DFT results

1. SrLu2HfO6 (space group R-3), biaxially strained by -2% in the (0001) plane: HSE06 hybrid DFT a 5.752 Å, c 15.23 Å, density ρ 8.129 g cm⁻³, mean distance to the closest neighbouring atom 2.132 Å, min. Sr–1NN distance 2.470 Å, maximum distance from Sr to its first-shell neighbors 2.470 Å
2. SrNiRuGe2 (space group I-4m2): vdW-DF-cx (remark: doubtful: it includes the strain energy of another functional's geometry) formation energy from the elements -0.5 eV per atom